r2SCAN+D3(BJ) gives Sr2ZnO2ClBr in I4mm (remark: without LO-TO splitting) a highest phonon wavenumber at q = 0 (without LO–TO splitting) of 501 cm^-1.
r²SCAN predicts that BaPtGa3 in I4mm has a ΔEf of -0.71 eV atom⁻¹.
r2SCAN+D3(BJ)-ATM+SOC predicts that Mo2GeSi3 in P4/nmm has a ΔEf of -0.40 eV atom⁻¹.
rVV10 gives ReMo3S4Se2Te2 in P3m1 a density of states within about 0.4 eV of the Fermi energy of 0.312 states/eV per atom, a Hill-averaged shear modulus GH of 26.35 GPa, an aggregate Young's modulus Y (VRH) of 67.46 GPa, a stiffness matrix element C11 of 145.8 GPa, a stiffness matrix element C12 of 67.07 GPa and a stiffness matrix element C13 of 13.86 GPa.
r²SCAN predicts that Ta6O in C2/m (-2.4% biaxial strain in the (001) plane) has a lowest zone-center optical phonon frequency (negative if imaginary) of 92.67 cm^-1.
vdW-DF3-opt1 gives Y6C3Se2S in C2/m (at 1.5 GPa) a cell volume per atom of 19.0 Å³/atom.
r2SCAN+rVV10 predicts that WMoSn in I4/mmm has a ΔEf of 0.02 eV atom⁻¹.
PBEsol predicts that Na2SnO3 in C2/c has a static εr of 6.7.
PBEsol gives MoIrGeSi in Cmmm a cell volume per atom of 13.8 Å³/atom.
HSE06+D3 predicts that AsCl2Br in P1 (at 2 GPa) has a calculated direct band gap of 3.113 eV.
vdW-DF2 gives Y2ScAu3O6 in C2/m (remark: doubtful) a mh* (harmonic average over directions) of 0.536 mₑ.
HSE06 predicts that BaIrAs2 in R-3m has a ΔEf of -0.82 eV atom⁻¹.
LDA predicts that Ru4NiPt3P4 in P-43m (remark: doubtful) has a density of states within about 0.4 eV of the Fermi energy of 0.524 states/eV per atom.
PET-OMAD-S (machine-learned potential) predicts that Cd4STe3 in R3m has a cell volume per atom of 31.7 Å³/atom.
PET-OMAD-S (machine-learned potential) gives Hf2Ti2CN3 in Pmmm a cell volume per atom of 10.6 Å³/atom.
r²SCAN gives HfZr2Ru3Fe3Si3 in Imm2 a mh* (harmonic average over directions) of 0.272 mₑ, a Γ-point frequency of the computational cell's topmost phonon branch of 343.6 cm^-1 and an enthalpy of mixing ΔH_mix from the F-43m end members ZrRuFeSi and HfRuFeSi of -0.073 meV per atom.
HSEsol predicts that FeRuPt4 in Cmmm has a density of states within about 0.4 eV of the Fermi energy of 0.459 states/eV per atom, a spin polarization ratio near the Fermi energy of 7.51 % and a highest spin moment of any atom of 3.715 μB.
LDA gives NbWVC3 in Amm2 (remark: doubtful: it includes the strain energy of another functional's geometry) a ΔEf of -0.14 eV atom⁻¹.
vdW-DF3-opt2 gives Pb2TeCl2 in R-3m an incompressibility of 23 GPa.
HSEsol gives Ba2SeTe in R-3m (on the lattice of Pb2SeTe) a calculated direct band gap of 1.880 eV.
SOGGA predicts that Ga4CN2O in I-42m has a ΔEf of -0.60 eV atom⁻¹.
ωB97X predicts that Hg2SeTe in Pmm2 (on the lattice of Cd2SeTe) (remark: doubtful: the run may have ended in a false, metastable or unconverged electronic or spin state) has a calculated direct band gap of 1.406 eV.
r2SCAN+D4 predicts that TlLiZn3O4 in Cm (on the lattice of TlLiCd3O4) has a direction-averaged n(0) of 2.169.
HSE06 predicts that GaAl3P2Sb2 in Cm has a calculated direct band gap of 1.409 eV and a mh* (harmonic average over directions) of 0.232 mₑ.
PBEsol gives Ga5BN6 in P3m1 a static εr of 13.9.
HSE06 predicts that RbCo2P2 in I4/mmm has a calculated VBM–CBM gap of 0.00 eV.
r²SCAN predicts that TiCoGe in P-62m (+3.6% biaxial strain in the (0001) plane) (remark: doubtful: the cells may be in different spin or electronic states, so their differences needn't come from the stated change) has a density of states within about 0.2 eV of the Fermi energy of 0.535 states/eV per atom, a spin polarization ratio near the Fermi energy of 15.64 %, a highest spin moment of any atom of 1.369 μB, a strain energy of -11.04 meV per atom and a mean in-plane stress (negative in compression) of -1.098 GPa.
PET-OMat-S (machine-learned potential) gives MgHg3RhNi in C2/m a ΔEf of -0.08 eV atom⁻¹.
r²SCAN gives Cs6Au2I3Br in C2 (remark: doubtful) a mh* (harmonic average over directions) of 2.188 mₑ.
PBEsol predicts that BeZn4Se5 in I-4 has a stiffness matrix element C13 of 53.73 GPa, a stiffness matrix element C33 of 96.38 GPa, a stiffness matrix element C44 of 43.95 GPa, a VRH Poisson's ratio of 0.292, a longitudinal acoustic velocity (polycrystalline average) of 4.611 km/s and a transverse wave speed cT in a polycrystalline solid of 2.499 km/s.
HISS gives PtAu4 in I4/m (remark: doubtful) a density of states within about 0.4 eV of the Fermi energy of 0.273 states/eV per atom.
PET-OMat-S (machine-learned potential) predicts that NiPdZn2As2 in P-4m2 (+0.75% uniaxial strain along [100]) has a lowest zone-center optical phonon frequency (negative if imaginary) of 60.20 cm^-1.